Computed values

According to optB88-vdW on rev-vdW-DF2 geometries, an ordered monolayer of the aminosilane C14H16F17NSi (O-H* + R-SiMe2(NMe2) → O-SiMe2R* + HNMe2, R = 1H,1H,2H,2H-perfluorodecyl) on SiO2(0001) (α-quartz, 9.7 geminal SiOH/nm²) (remark: not checked against measurements; a small difference, which magnifies errors) has a reaction energy per added molecule (on going from 1.95 to 2.44 per nm², negative if favourable) of -1.5 eV and a reaction energy per added molecule (on going from 2.44 to 3.25 per nm², negative if favourable) of 2.3 eV. According to rev-vdW-DF2//r2SCAN+rVV10, an inhibitor layer of butanethiol (bound by BuSH → C4H9S* + ½ H2) on bare Cu(110) surface (1.08 nm² cell) (remark: r2SCAN+rVV10 missed its lab check on layers' densities and losses) has a reaction energy per added molecule (from 0 to 0.9 per nm²) of -1.66 eV, a reaction energy per added molecule (from 0.9 to 1.9 per nm²) of -1.78 eV, a reaction energy per added molecule (from 1.9 to 2.8 per nm²) of -1.87 eV, a reaction energy per added molecule (from 2.8 to 3.7 per nm²) of -1.55 eV, a reaction energy per added molecule (from 3.7 to 4.6 per nm²) of -1.64 eV and a reaction energy per added molecule (from 4.6 to 5.6 per nm²) of -0.94 eV. According to rev-vdW-DF2//r2SCAN+rVV10, an inhibitor layer of dichlorodimethylsilane (bound by SiMe2Cl2 → SiC2H5Cl2* + ½ H2) on bare Ru(0001) surface (1.57 nm² cell) (remark: r2SCAN+rVV10 missed its lab check on layers' densities and losses; a denser layer of further products may form; a molecule has in effect broken) has a reaction energy per added molecule (from 1.9 to 2.5 per nm²) of -0.55 eV. At the r2SCAN+rVV10 level, an inhibitor layer of methanethiol (bound by MeSH → CH3S* + ½ H2) on bare W(110) surface (1.48 nm² cell) (remark: this method missed its lab check on layers' densities and losses; its electronic state is in doubt) shows a reaction energy per added molecule (from 0 to 0.7 per nm²) of -2.57 eV, a reaction energy per added molecule (from 0.7 to 1.3 per nm²) of -2.56 eV, a reaction energy per added molecule (from 1.3 to 2 per nm²) of -2.54 eV, a reaction energy per added molecule (from 2 to 2.7 per nm²) of -2.50 eV, a reaction energy per added molecule (from 2.7 to 4 per nm²) of -2.42 eV and a reaction energy per added molecule (from 4 to 4.7 per nm²) of -2.09 eV. At the BEEF-vdW on rev-vdW-DF2 geometries level, an ordered monolayer of the phosphonic acid C11H25O3P (R-PO(OH)2 → RPO3H* + H*, R = undecyl, H* on a surface anion) on unmodified Cu2O (111) surface (remark: not checked against measurements; a non-stoichiometric surface may be more stable; a small difference, which magnifies errors; at one density or more, not every molecule is bonded to the surface; at one density or more, protons moved, so the layer isn't quite the equation's product; at one density or more, includes a rearrangement of the surface) shows a reaction energy per added molecule (on going from 3.23 to 4.84 per nm², negative if favourable) of -1.1 eV. According to optB88-vdW//r2SCAN+rVV10, an inhibitor layer of benzotriazole (bound by benzotriazole + NH2* → C6H4N3* + NH3) on a-Si3N4 with 4.3 NH2/nm² and 4.3 NH/nm² (1.16 nm² cell) (remark: r2SCAN+rVV10 missed its lab check on layers' densities and losses; one patch of a glass that a learned potential made; the slab has a lower form) has a reaction energy per added molecule (from 0 to 0.9 per nm²) of -0.61 eV, a reaction energy per added molecule (from 0.9 to 1.7 per nm²) of -0.55 eV, a reaction energy per added molecule (from 1.7 to 2.6 per nm²) of -0.35 eV, a reaction energy per added molecule (from 2.6 to 3.4 per nm²) of -0.22 eV and a reaction energy per added molecule (from 3.4 to 4.3 per nm²) of 0.25 eV. At the rev-vdW-DF2//r2SCAN+rVV10 level, an inhibitor layer of aniline (bound by aniline → C6H6N* + ½ H2) on bare Mo(110) (1.54 nm² cell) (remark: r2SCAN+rVV10 missed its lab check on layers' densities and losses) shows a reaction energy per added molecule (from 0 to 0.7 per nm²) of -3.06 eV, a reaction energy per added molecule (from 0.7 to 1.3 per nm²) of -2.68 eV, a reaction energy per added molecule (from 1.3 to 2 per nm²) of -2.81 eV and a reaction energy per added molecule (from 2 to 2.6 per nm²) of -2.52 eV. According to RPBE//r2SCAN+rVV10, an inhibitor layer of butylsilane (bound by SiH3(nBu) → SiC4H11* + ½ H2) on TiN (100), bare (1.78 nm² cell) (remark: r2SCAN+rVV10 missed its lab check on layers' densities and losses; its electronic state is in doubt) has a reaction energy per added molecule (from 2.2 to 3.4 per nm²) of 0.72 eV, a reaction energy per added molecule (from 3.4 to 3.9 per nm²) of 0.92 eV, a reaction energy per added molecule (from 3.9 to 4.5 per nm²) of 1.15 eV and a reaction energy per added molecule (from 4.5 to 5 per nm²) of 1.59 eV. At the ωB97M-V//r2SCAN+rVV10 level, an inhibitor layer of (dimethylamino)trimethylsilane (bound by SiMe3(NMe2) + H* → SiC3H9* + C2H7N) on hydroxylated monoclinic ZrO2(-111), with 4.5 bridging OH per nm² (1.33 nm² cell) (remark: r2SCAN+rVV10 missed its lab check on layers' densities and losses) shows a reaction energy per added molecule (from 0 to 0.8 per nm²) of -1.08 eV, a reaction energy per added molecule (from 0.8 to 1.5 per nm²) of -1.14 eV, a reaction energy per added molecule (from 1.5 to 2.3 per nm²) of -1.13 eV, a reaction energy per added molecule (from 2.3 to 3 per nm²) of -1.06 eV and a reaction energy per added molecule (from 3 to 3.8 per nm²) of 0.72 eV. At the optB88-vdW//r2SCAN+rVV10 level, an inhibitor layer of acetylacetone (enol) (bound by Hacac + OH* → C5H7O2* + H2O) on amorphous TiO2 with 4.1 OH per nm² (1.46 nm² cell) (remark: r2SCAN+rVV10 missed its lab check on layers' densities and losses; one patch of a glass that a learned potential made; sensitive to the site) shows a reaction energy per added molecule (from 0 to 0.7 per nm²) of -1.04 eV, a reaction energy per added molecule (from 0.7 to 1.4 per nm²) of -0.74 eV, a reaction energy per added molecule (from 1.4 to 2 per nm²) of -0.17 eV and a reaction energy per added molecule (from 2 to 2.7 per nm²) of -0.14 eV. At the r2SCAN+rVV10 on rev-vdW-DF2 geometries level, an ordered monolayer of the amine C6H7N (R-NH2 → RNH2*, R = phenyl) on adsorbate-free monoclinic HfO2(001) surface (remark: not checked against measurements; a small difference, which magnifies errors; at one density or more, includes a rearrangement of the surface) shows a reaction energy per added molecule (on going from 2.53 to 3.79 per nm², negative if favourable) of -1.5 eV. According to optB88-vdW on rev-vdW-DF2 geometries, an ordered monolayer of the thiol C8H18S (R-SH → RS* + H*, R = octyl, H* on a surface anion) on unmodified GaN (10-10) surface (remark: not checked against measurements; a small difference, which magnifies errors) has a reaction energy per added molecule (on going from 2.43 to 3.04 per nm², negative if favourable) of -4.2 eV and a reaction energy per added molecule (on going from 3.04 to 4.06 per nm², negative if favourable) of -3.5 eV.